DFT results

Formula  Functional  Remark  Result
melt-quenched amorphous 47.1SrO·17.6Al2O3·35.3SiO2  r²SCAN+rVV10  a learned potential made the glass; this method failed its lab check; its conductivities tend to be low  vibrational thermal conductivity at 100 K in the Allen–Feldman model 0.378 W/(m K); vibrational thermal conductivity at 150 K in the Allen–Feldman model 0.493 W/(m K); vibrational thermal conductivity at 200 K in the Allen–Feldman model 0.569 W/(m K); vibrational thermal conductivity at 250 K in the Allen–Feldman model 0.623 W/(m K); vibrational thermal conductivity at 400 K in the Allen–Feldman model 0.714 W/(m K); vibrational thermal conductivity at 500 K in the Allen–Feldman model 0.744 W/(m K)
melt-quenched amorphous 76ZrO2·17BaO·7TiO2  r²SCAN+rVV10  a learned potential made the glass; this method failed its lab check; its conductivities tend to be low  vibrational thermal conductivity at 100 K in the Allen–Feldman model 0.416 W/(m K); vibrational thermal conductivity at 150 K in the Allen–Feldman model 0.583 W/(m K); vibrational thermal conductivity at 200 K in the Allen–Feldman model 0.703 W/(m K); vibrational thermal conductivity at 250 K in the Allen–Feldman model 0.786 W/(m K); vibrational thermal conductivity at 400 K in the Allen–Feldman model 0.916 W/(m K); vibrational thermal conductivity at 500 K in the Allen–Feldman model 0.955 W/(m K)
melt-quenched amorphous Ge8Te27Se65  r²SCAN+rVV10  a learned potential made the glass; this method failed its lab check; its conductivities tend to be low  vibrational thermal conductivity at 600 K in the Allen–Feldman model 0.131 W/(m K)
amorphous Al52Si30Y18 oxynitride with 13% N  r²SCAN+rVV10  a learned potential made the glass; this method failed its lab check; its conductivities tend to be low  vibrational thermal conductivity at 100 K in the Allen–Feldman model 0.455 W/(m K); vibrational thermal conductivity at 150 K in the Allen–Feldman model 0.671 W/(m K); vibrational thermal conductivity at 200 K in the Allen–Feldman model 0.830 W/(m K); vibrational thermal conductivity at 250 K in the Allen–Feldman model 0.946 W/(m K); vibrational thermal conductivity at 400 K in the Allen–Feldman model 1.14 W/(m K); vibrational thermal conductivity at 500 K in the Allen–Feldman model 1.21 W/(m K)
melt-quenched amorphous (In2O3)0.699(SnO2)0.23(Ga2O3)0.071  r²SCAN+rVV10  a learned potential made the glass; this method failed its lab check; its conductivities tend to be low  vibrational thermal conductivity at 100 K in the Allen–Feldman model 0.449 W/(m K); vibrational thermal conductivity at 150 K in the Allen–Feldman model 0.591 W/(m K); vibrational thermal conductivity at 200 K in the Allen–Feldman model 0.689 W/(m K); vibrational thermal conductivity at 250 K in the Allen–Feldman model 0.756 W/(m K); vibrational thermal conductivity at 400 K in the Allen–Feldman model 0.856 W/(m K); vibrational thermal conductivity at 500 K in the Allen–Feldman model 0.886 W/(m K)
melt-quenched amorphous (HfO2)0.78(SiO2)0.22  r²SCAN+rVV10  a learned potential made the glass; this method failed its lab check; its conductivities tend to be low  vibrational thermal conductivity at 600 K in the Allen–Feldman model 0.834 W/(m K)
melt-quenched amorphous Ge31Te37Se32  r²SCAN+rVV10  a learned potential made the glass; this method failed its lab check; its conductivities tend to be low  vibrational thermal conductivity at 100 K in the Allen–Feldman model 0.122 W/(m K); vibrational thermal conductivity at 150 K in the Allen–Feldman model 0.128 W/(m K); vibrational thermal conductivity at 200 K in the Allen–Feldman model 0.130 W/(m K); vibrational thermal conductivity at 250 K in the Allen–Feldman model 0.131 W/(m K); vibrational thermal conductivity at 400 K in the Allen–Feldman model 0.133 W/(m K); vibrational thermal conductivity at 500 K in the Allen–Feldman model 0.133 W/(m K)
amorphous Zn77Ge13Si10 oxide  r²SCAN+rVV10  a learned potential made the glass; this method failed its lab check; its conductivities tend to be low  vibrational thermal conductivity at 600 K in the Allen–Feldman model 0.788 W/(m K)
melt-quenched amorphous C93H7 (at.%, mass density 2.508 g cm⁻³)  r²SCAN+rVV10  a learned potential made the glass; this method failed its lab check; its conductivities tend to be low  vibrational thermal conductivity at 100 K in the Allen–Feldman model 0.441 W/(m K); vibrational thermal conductivity at 150 K in the Allen–Feldman model 0.822 W/(m K); vibrational thermal conductivity at 200 K in the Allen–Feldman model 1.20 W/(m K); vibrational thermal conductivity at 250 K in the Allen–Feldman model 1.55 W/(m K); vibrational thermal conductivity at 400 K in the Allen–Feldman model 2.28 W/(m K); vibrational thermal conductivity at 500 K in the Allen–Feldman model 2.57 W/(m K)
melt-quenched amorphous 85.7TiO2·14.3Ta2O5  r²SCAN+rVV10  a learned potential made the glass; this method failed its lab check; its conductivities tend to be low  vibrational thermal conductivity at 100 K in the Allen–Feldman model 0.449 W/(m K); vibrational thermal conductivity at 150 K in the Allen–Feldman model 0.649 W/(m K); vibrational thermal conductivity at 200 K in the Allen–Feldman model 0.797 W/(m K); vibrational thermal conductivity at 250 K in the Allen–Feldman model 0.906 W/(m K); vibrational thermal conductivity at 400 K in the Allen–Feldman model 1.09 W/(m K); vibrational thermal conductivity at 500 K in the Allen–Feldman model 1.15 W/(m K)
melt-quenched amorphous (Al2O3)0.68(Lu2O3)0.32  r²SCAN+rVV10  a learned potential made the glass; this method failed its lab check; its conductivities tend to be low  vibrational thermal conductivity at 600 K in the Allen–Feldman model 1.13 W/(m K)
amorphous Zr oxynitride with 50% N  r²SCAN+rVV10  a learned potential made the glass; this method failed its lab check; its conductivities tend to be low  vibrational thermal conductivity at 100 K in the Allen–Feldman model 0.487 W/(m K); vibrational thermal conductivity at 150 K in the Allen–Feldman model 0.688 W/(m K); vibrational thermal conductivity at 200 K in the Allen–Feldman model 0.830 W/(m K); vibrational thermal conductivity at 250 K in the Allen–Feldman model 0.929 W/(m K); vibrational thermal conductivity at 400 K in the Allen–Feldman model 1.08 W/(m K); vibrational thermal conductivity at 500 K in the Allen–Feldman model 1.13 W/(m K)
melt-quenched amorphous (ZrO2)0.79(HfO2)0.21  r²SCAN+rVV10  a learned potential made the glass; this method failed its lab check; its conductivities tend to be low  vibrational thermal conductivity at 600 K in the Allen–Feldman model 1.14 W/(m K)
melt-quenched amorphous 86.5HfO2·9.4TiO2·4.2Ta2O5  r²SCAN+rVV10  a learned potential made the glass; this method failed its lab check; its conductivities tend to be low  vibrational thermal conductivity at 100 K in the Allen–Feldman model 0.409 W/(m K); vibrational thermal conductivity at 150 K in the Allen–Feldman model 0.565 W/(m K); vibrational thermal conductivity at 200 K in the Allen–Feldman model 0.686 W/(m K); vibrational thermal conductivity at 250 K in the Allen–Feldman model 0.777 W/(m K); vibrational thermal conductivity at 400 K in the Allen–Feldman model 0.927 W/(m K); vibrational thermal conductivity at 500 K in the Allen–Feldman model 0.975 W/(m K)
melt-quenched amorphous (TiO2)0.51(TeO2)0.49  r²SCAN+rVV10  a learned potential made the glass; this method failed its lab check; its conductivities tend to be low  vibrational thermal conductivity at 100 K in the Allen–Feldman model 0.354 W/(m K); vibrational thermal conductivity at 150 K in the Allen–Feldman model 0.491 W/(m K); vibrational thermal conductivity at 200 K in the Allen–Feldman model 0.592 W/(m K); vibrational thermal conductivity at 250 K in the Allen–Feldman model 0.665 W/(m K); vibrational thermal conductivity at 400 K in the Allen–Feldman model 0.786 W/(m K); vibrational thermal conductivity at 500 K in the Allen–Feldman model 0.825 W/(m K)
amorphous Si73C14H13 at 2.281 g/cm³  r²SCAN+rVV10  a learned potential made the glass; this method failed its lab check; its conductivities tend to be low  vibrational thermal conductivity at 600 K in the Allen–Feldman model 0.734 W/(m K)
melt-quenched amorphous 49.5HfO2·40.7ZrO2·9.9Sc2O3  r²SCAN+rVV10  a learned potential made the glass; this method failed its lab check; its conductivities tend to be low  vibrational thermal conductivity at 100 K in the Allen–Feldman model 0.439 W/(m K); vibrational thermal conductivity at 150 K in the Allen–Feldman model 0.630 W/(m K); vibrational thermal conductivity at 200 K in the Allen–Feldman model 0.773 W/(m K); vibrational thermal conductivity at 250 K in the Allen–Feldman model 0.874 W/(m K); vibrational thermal conductivity at 400 K in the Allen–Feldman model 1.03 W/(m K); vibrational thermal conductivity at 500 K in the Allen–Feldman model 1.08 W/(m K)
melt-quenched amorphous (In2O3)0.258(SnO2)0.403(ZnO)0.34  r²SCAN+rVV10  a learned potential made the glass; this method failed its lab check; its conductivities tend to be low  vibrational thermal conductivity at 600 K in the Allen–Feldman model 0.893 W/(m K)
melt-quenched amorphous B39N26H35 (at.%, mass density 1.960 g cm⁻³)  r²SCAN+rVV10  a learned potential made the glass; this method failed its lab check; its conductivities tend to be low  vibrational thermal conductivity at 100 K in the Allen–Feldman model 0.369 W/(m K); vibrational thermal conductivity at 150 K in the Allen–Feldman model 0.580 W/(m K); vibrational thermal conductivity at 200 K in the Allen–Feldman model 0.764 W/(m K); vibrational thermal conductivity at 250 K in the Allen–Feldman model 0.920 W/(m K); vibrational thermal conductivity at 400 K in the Allen–Feldman model 1.25 W/(m K); vibrational thermal conductivity at 500 K in the Allen–Feldman model 1.38 W/(m K)
melt-quenched amorphous 56.5Al2O3·38.7MgO·4.8Y2O3  r²SCAN+rVV10  a learned potential made the glass; this method failed its lab check; its conductivities tend to be low  vibrational thermal conductivity at 600 K in the Allen–Feldman model 1.67 W/(m K)
melt-quenched amorphous 70.3HfO2·9.9Al2O3·19.8ZrO2  r²SCAN+rVV10  a learned potential made the glass; this method failed its lab check; its conductivities tend to be low  vibrational thermal conductivity at 100 K in the Allen–Feldman model 0.404 W/(m K); vibrational thermal conductivity at 150 K in the Allen–Feldman model 0.573 W/(m K); vibrational thermal conductivity at 200 K in the Allen–Feldman model 0.705 W/(m K); vibrational thermal conductivity at 250 K in the Allen–Feldman model 0.802 W/(m K); vibrational thermal conductivity at 400 K in the Allen–Feldman model 0.962 W/(m K); vibrational thermal conductivity at 500 K in the Allen–Feldman model 1.01 W/(m K)
melt-quenched amorphous (In2O3)0.351(ZnO)0.649  r²SCAN+rVV10  a learned potential made the glass; this method failed its lab check; its conductivities tend to be low  vibrational thermal conductivity at 100 K in the Allen–Feldman model 0.465 W/(m K); vibrational thermal conductivity at 150 K in the Allen–Feldman model 0.600 W/(m K); vibrational thermal conductivity at 200 K in the Allen–Feldman model 0.691 W/(m K); vibrational thermal conductivity at 250 K in the Allen–Feldman model 0.752 W/(m K); vibrational thermal conductivity at 400 K in the Allen–Feldman model 0.842 W/(m K); vibrational thermal conductivity at 500 K in the Allen–Feldman model 0.868 W/(m K)
amorphous Sb32Ge25Ga13Se30  r²SCAN+rVV10  a learned potential made the glass; this method failed its lab check; its conductivities tend to be low  vibrational thermal conductivity at 600 K in the Allen–Feldman model 0.187 W/(m K)
melt-quenched amorphous Si21Te27Se52  r²SCAN+rVV10  a learned potential made the glass; this method failed its lab check; its conductivities tend to be low  vibrational thermal conductivity at 100 K in the Allen–Feldman model 0.116 W/(m K); vibrational thermal conductivity at 150 K in the Allen–Feldman model 0.123 W/(m K); vibrational thermal conductivity at 200 K in the Allen–Feldman model 0.127 W/(m K); vibrational thermal conductivity at 250 K in the Allen–Feldman model 0.129 W/(m K); vibrational thermal conductivity at 400 K in the Allen–Feldman model 0.133 W/(m K); vibrational thermal conductivity at 500 K in the Allen–Feldman model 0.134 W/(m K)